Computed values

1. ordered Hg0.5Zn0.5Se0.5Te0.5 (P1), P1-ordered, unlike-pair fraction 58%: Stillinger-Weber (force field) incompressibility 57 GPa
2. Pd2AuCuSn4 (P-3m1), fixed Co2AuCuSn4 cell: HSE06 incompressibility 171 GPa